Computed values

amorphous InGaZnO4, O atom (bonded to 1 In, 1 Ga and 2 Zn; 3.91 Å from the defect) at interstitial H (charge -1; as a hydroxyl; nearest metals Ga at 2.4 Å, Ga at 2.5 Å, Zn at 2.8 Å, Ga at 2.9 Å and Ga at 3.1 Å) by r2SCAN (remark: such values missed their lab check; a learned potential made the glass; metals trap two of the electrons, and in HSE06 such forms are almost never as stable as charge +1) => ¹⁷O quadrupolar coupling constant C_Q 3.72 MHz, electric field gradient asymmetry parameter 0.39